Calculated properties

LDA (VWN) run on NiSe2 (nickel diselenide) (P-3m1), ultrathin sheet, 3 layers finished: N(E) within ~0.2 eV of E_F = 0.521 states/eV per atom
DFT-PBEsol run on CoNi3(110) slab (P4/mmm), 6.9 Å film finished: N(E) within ~0.2 eV of E_F = 1.470 states/eV per atom, degree of spin polarisation around E_F = -74.18 %, highest spin magnetic moment among all atomic sites = 1.869 Bohr magnetons
DFT-r2SCAN run on B2 PtAl finished: N(E) within ~0.2 eV of E_F = 0.320 states/eV per atom, Fermi-surface average of v_F = 9.709 10⁵ m/s
v2-sregTM run on Y3Co2Zn (P4/mmm) finished: N(E) within ~0.2 eV of E_F = 0.637 states/eV per atom, degree of spin polarisation around E_F = 2.06 %, highest spin magnetic moment among all atomic sites = 1.030 Bohr magnetons
DFT (LDA) run on SrCaAu2Zn2(11-20) slab (P-3m1), 11.3 Å film finished: N(E) within ~0.2 eV of E_F = 0.522 states/eV per atom
r²SCAN+rVV10 run on CrRu2(100) slab (C2/m), 13.9 Å film finished: N(E) within ~0.2 eV of E_F = 1.040 states/eV per atom
DFT-r2SCAN run on MgZrSb (I4/mmm), (001) surface, 14.7 Å film finished: N(E) within ~0.2 eV of E_F = 0.503 states/eV per atom
DFT-HSE06 run on Pt6Ag5(100) slab (C2/m), 22.1 Å film finished: N(E) within ~0.2 eV of E_F = 0.472 states/eV per atom
DFT (LDA) run on Ta3Mo(100) slab (I4/mmm), 9.2 Å film finished: N(E) within ~0.2 eV of E_F = 1.083 states/eV per atom
r²SCAN+SOC run on RuRhPt2Al4 (P4mm), (110) surface, 10.9 Å film finished: N(E) within ~0.2 eV of E_F = 0.313 states/eV per atom
optB88-vdW run on tetragonal Ba2CaReO6(100) slab, 8.8 Å film finished: N(E) within ~0.2 eV of E_F = 0.504 states/eV per atom
N12 run on ScZr7(010) slab (Immm), 9.8 Å film finished: N(E) within ~0.2 eV of E_F = 1.397 states/eV per atom